According to r2SCAN meta-GGA, V3PtBe8 [P3m1] has a permittivity at 633 nm (ε1) of 6.2 and a permittivity at 633 nm (ε2) of 23.
According to r2SCAN meta-GGA, HfMoSn [I4mm] has a permittivity at 633 nm (ε1) of 17 and a permittivity at 633 nm (ε2) of 28.
At the r2SCAN meta-GGA level, Sr4Pd [Pm-3m] shows a permittivity at 633 nm (ε1) of -8.2 and a permittivity at 633 nm (ε2) of 4.9.
According to r2SCAN meta-GGA, HfPd2Zn3 [P6/mmm] has a permittivity at 633 nm (ε1) of -4.9 and a permittivity at 633 nm (ε2) of 13.
According to r2SCAN meta-GGA, La3Mg2Al [P-3m1] has a permittivity at 633 nm (ε1) of -2.7 and a permittivity at 633 nm (ε2) of 23.
According to r2SCAN meta-GGA, SrYCu10 [Pmmm] has a permittivity at 633 nm (ε1) of -8.7 and a permittivity at 633 nm (ε2) of 9.3.
According to r2SCAN meta-GGA, RuRh6Ga [P4/mmm] has a permittivity at 633 nm (ε1) of -31 and a permittivity at 633 nm (ε2) of 41.
According to r2SCAN meta-GGA, ScWC2 [R-3m] has a permittivity at 633 nm (ε1) of 5.2 and a permittivity at 633 nm (ε2) of 13.
At the r2SCAN meta-GGA level, Zr5Co2Ir [I4/mcm] shows a permittivity at 633 nm (ε1) of -3.0 and a permittivity at 633 nm (ε2) of 26.
At the r2SCAN meta-GGA level, YScAl6 [P-6m2] shows a permittivity at 633 nm (ε1) of 2.1 and a permittivity at 633 nm (ε2) of 30.
According to r2SCAN meta-GGA, YMg3Ag4 [P4/mmm] has a permittivity at 633 nm (ε1) of -15 and a permittivity at 633 nm (ε2) of 15.
According to r2SCAN meta-GGA, MnCuGa [P63/mmc] has a permittivity at 633 nm (ε1) of 3.9 and a permittivity at 633 nm (ε2) of 21.